Calculated properties

DFT (r2SCAN) run on YB2C (R-3m) finished: mean atomic volume = 11 Å³/atom
DFT (r2SCAN) run on ThRu2Si2 (P4/nmm) finished: theoretical band gap E_g = 0.0 eV
DFT (r2SCAN) run on manganese nickel nitride (P4/mmm) finished: theoretical band gap E_g = 0.0 eV
DFT (r2SCAN) run on Cu2ZnTcO6 (P-1) finished: mean atomic volume = 10 Å³/atom
hybrid DFT (HSE06) run on mercury chromium selenide (Fd-3m) finished: enthalpy of formation = -0.7 eV per atom
r²SCAN+rVV10 run on RbKBr (P3m1) finished: enthalpy of formation = -1.3 eV per atom
r²SCAN+U+rVV10 run on MnVO4 (C2/m) finished: enthalpy of formation = -2.2 eV per atom
r²SCAN+U run on nickel(II) pyrophosphate (P-31m) finished: theoretical density = 3.75 g/cc; vs expt.: Ni2P2O7 (β, C2/m): density 4.1698 g/cm³ (single crystal, 853 K, X-ray density, high-temperature Weissenberg X-ray)
hybrid DFT (HSE06) run on LiCu3O2 (Ibam) finished: theoretical lowest direct bandgap = 1.89 eV
r²SCAN+U+rVV10 run on Mn2CrBr2Cl4 (Pnnm) finished: maximum local magnetic moment = 4.45 μ_B, magnetization = 0.00 T, energy advantage of parallel spin alignment over the best alternative arrangement = -25 meV per magnetic atom
r²SCAN+U run on Mn2TiVO6 (P1) finished: enthalpy of formation = -2.6 eV per atom
PBEsol+DMFT at 600 K with U = 9 eV run on terbium chromate(V) (I41/a), u: 9.0, double counting: following, kelvin: 600 (remark: 4f levels left out) finished: magnetic-ion contribution to the states at the poorer edge of the DMFT gap (0 if there is no gap or a wide band sets it) = 0.0 %
DFT-PBE run on ullmannite-type BiIrSe finished: enthalpy of formation = -0.2 eV per atom
DFT (r2SCAN) run on CaPt4Bi (F-43m) finished: theoretical band gap E_g = 0.0 eV
DFT-PBE run on Hf2GeN2S2 (R-3m) finished: magnetization M = 0.0 Bohr magnetons per atom
DFT-PBE run on SrAuP (P63/mmc) finished: enthalpy of formation = -0.9 eV per atom
PBEsol, on the structure from r²SCAN+rVV10, of the electrons alone run on LiAl(CN2)2 (C2/c) finished: PBEsol refractive index = 1.927, PBEsol-calculated refractive-index anisotropy Δn = 0.587
DFT (r2SCAN) run on Sr2Cu8Ga9 (R-3m) finished: theoretical density = 7.17 g/cc, E_coh = 3.36 eV per atom, DOS at E_F = 0.31 per eV per atom
DFT (r2SCAN) run on In2AlHTe3S (Cm) finished: magnetization M = 0.0 Bohr magnetons per atom
DFT (r2SCAN) run on CrFeBe4 (P-3m1) finished: incompressibility = 132 GPa
DFT (r2SCAN) run on α-trititanium pentoxide finished: enthalpy of formation = -3.2 eV per atom; vs expt.: Ti3O5 (A (low-temperature solid), C2/m): formation enthalpy -2459.2 kJ/mol (298 K)
DFT (r2SCAN) run on Ta7Fe4Si2C7 (I4/mmm) finished: enthalpy of formation = -0.5 eV per atom
hybrid DFT (HSE06) run on Cs2AgFeF6 (Fm-3m) finished: theoretical band gap E_g = 4.1 eV
r²SCAN+U linear response run on VO (Cmc21), transition: Néel finished: Curie-Weiss temperature from linear response = -1717 K